Q: What does r2SCAN give for O hopping between interstitial positions in ruthenium (P6_3/mmc, No. 194) (at the highest saddle for diffusion along [001], O next to 3 Ru)?
A: The shortest O-Ru distance is 1.84 Å, the distance of O from the nearest ideal Ru site is 1.56 Å and the length of O's hop is 1.65 Å.